Crystal, Space group, Functional, Result
Ca3Pd9B2Bi, P-3m1, DFT (r2SCAN), volume-normalised absorption cross-section of a small spherical particle in water over 400–700 nm 24 μm²/μm³; volume-normalised absorption cross-section of a small spherical particle in water over 700–1350 nm 5.6 μm²/μm³
monoclinic Rb2LaBiTe4, P2/m, r2SCAN shifted to the HSE06 gap with spin–orbit coupling, index of refraction at 589 nm for light polarized 8° from the c-axis 3.24; index of refraction at 589 nm approximately perpendicular to the bc-plane 4.01; refractive index n along [010] at λ = 589 nm 4.32
rhombohedral Sc3Hf5As8, R-3m, DFT (r2SCAN), Sc 3d projected DOS at the Fermi level (states/eV per Sc atom) 0.47; Hf 5d projected DOS at the Fermi level (states/eV per Hf atom) 0.74; As 4s projected DOS at the Fermi level (states/eV per As atom) 0.008; As 4p projected DOS at the Fermi level (states/eV per As atom) 0.10
monoclinic Ba5Fe3W2O15, C2/m, r2SCAN+U, average Bader volume of Ba 21.0 Å3; average Bader volume of Fe 8.3 Å3; average Bader volume of W 8.4 Å3; average Bader volume of O 12.5 Å3
tetragonal YPd2Ga2, I4/mmm, DFT (r2SCAN), average volume per atom 18 Å³ per atom
orthorhombic Y2Pd3P, Fmmm, DFT (r2SCAN), average volume per atom 20 Å³ per atom
ScHfCu6, Pmm2, DFT (r2SCAN), density of states at the Fermi energy 0.43 per eV per atom
Ti4InSnN2, P-6m2, DFT (r2SCAN), density of states at the Fermi energy 0.58 per eV per atom
orthorhombic Cu2AsS3, Cmc21, DFT (r2SCAN), EF-referenced center of mass of the occupied S 3p partial DOS -3.80 eV
monoclinic CsRb2GaO3, C2/m, DFT (r2SCAN), avg. Bader charge (Cs) 0.81 e; avg. Bader charge (Rb) 0.82 e; avg. Bader charge (Ga) 1.78 e; avg. Bader charge (O) -1.41 e
tetragonal Sc2MoFe5B2, P4/mbm, DFT (r2SCAN), net magnetization 0.0 μ_B/atom
Zn5Ga6, C2/m, DFT (r2SCAN), Zn 3d PDOS per atom integrated over occupied states 10; EF-referenced center of mass of the occupied Zn 3d partial DOS -7.71 eV; Ga 4s PDOS per atom integrated over occupied states 1.4; EF-referenced center of mass of the occupied Ga 4s partial DOS -6.04 eV; Ga 4p PDOS per atom integrated over occupied states 2.5; EF-referenced center of mass of the occupied Ga 4p partial DOS -3.72 eV
monoclinic Y3Ti3O8Se2, P21/m, r2SCAN+U, E(VB) − E(VB−1) in the spin channel of the valence-band maximum 0.65 eV
monoclinic Al3O4F, Cc, hybrid DFT (HSE06), calculated band gap Eg 7.4 eV
orthorhombic PrNi3In6, Pmmn, DFT (r2SCAN), Pr 5d projected DOS at the Fermi level (states/eV per Pr atom) 0.72; Ni 3d projected DOS at the Fermi level (states/eV per Ni atom) 0.50; In 5s projected DOS at the Fermi level (states/eV per In atom) 0.051; In 5p projected DOS at the Fermi level (states/eV per In atom) 0.24
Li2NiSn3O8, R-3m, r2SCAN+U, E(VB) − E(VB−1) in the spin channel of the valence-band maximum 0.00 eV